DFT results

Crystal, Space group, System, Method, Result
NdAg2Ge2, I4/mmm, -, r2SCAN, mean linear thermal expansion coefficient at 300 K within the full quasi-harmonic approximation (r2SCAN) 17.8 ppm/K; fraction of the positive contribution to thermal expansion canceled by modes with negative Grüneisen parameters at 300 K (r2SCAN) 0.00 %; Young's modulus × (r2SCAN average linear CTE at 300 K)² 31.2 J/(m³ K²)
Cu2Pa4O11, C2221, temperature: 300, "Boltzmann equation in PET-MAD, on a structure that the potential relaxed and DFT didn't", "direction-averaged lattice thermal conductivity at 300 K from the phonon BTE with a machine-learning interatomic potential 1.20 W/m-K; κL along the highest-κL direction (BTE, MLIP, 300 K) 1.31 W/m-K; phonon thermal conductivity κph in the direction where it is lowest, from the Boltzmann equation with an ML potential at 300 K 1.04 W/m-K; ratio of maximum to minimum directional lattice thermal conductivity at 300 K from the Boltzmann transport equation with a machine learning interatomic potential 1.26; direction-averaged LTC in the isotopically pure limit at 300 K (MLP-based phonon BTE) 1.20 W/m-K; MLIP-BTE average phonon linewidth normalized by frequency at 300 K 4.49 %"
Cu5Ga3Al2Se9S, C2, -, r2SCAN, formation enthalpy -0.7 eV atom⁻¹
hexagonal Fe3Sn, -, "double counting: fixed, bands: r2scan, kelvin: 600, wavelength: 5000", r2SCAN+DMFT at 600 K with a fixed double counting, "paramagnetic gap from the DMFT optics calculation 0.0 eV; DMFT-calculated reflectivity R at λ = 5000 nm 83 %; α(5000 nm) from DMFT 27.2 per μm; DMFT optical spectral weight below 0.5 eV relative to band theory 63 %; solar-weighted absorptance of a smooth, flat surface from dynamical mean-field theory 41 %; daylight transmittance of a 10 nm film of the metal from dynamical mean-field theory 25 %"
ZnIn2O2F4, P42/mnm, -, r2SCAN+rVV10, elastic shear modulus 36 GPa; Young's modulus 99 GPa
Nb3W(110) surface, P4/mmm, -, r2SCAN, vacuum work function 4.6 eV
Hg2GeTe4, I-4, "temperature: 600, bands: hse06, carriers: holes, doping: 19", "AMSET without the carriers' screening of phonons (r2SCAN's bands fitted to HSE06's, with spin-orbit coupling)", "Seebeck coefficient calculated with AMSET at 600 K and a hole concentration of 10¹⁹ cm⁻³ 302 μV/K; p-type PF_max (AMSET, 600 K) 13.6 μW/(cm K²); p-type PF_max (AMSET, best axis, 600 K) 14.4 μW/(cm K²); thermoelectric power factor (PF) anisotropy ratio, best/worst axis, with hole doping optimized for the best axis (AMSET, T = 600 K) 1.1; p-type zT_max at 600 K for an assumed κ_lat 0.49"
skutterudite Sn3Ir2Te3, -, -, r2SCAN, magnetic moment per atom 0.0 Bohr magnetons per atom
CaAg5Cd, I-4m2, -, PBEsol, elastic shear modulus 26 GPa; Young's modulus 70 GPa
Fe2PdF6, P42/mnm, -, r2SCAN+U, average volume per atom 13 A^3/atom
Cd4BeTe5, I-4m2, -, G0W0 with spin-orbit coupling, calculated bandgap energy 1.8 eV
CdBi2O, Pmna, -, r2SCAN, formation enthalpy -0.6 eV atom⁻¹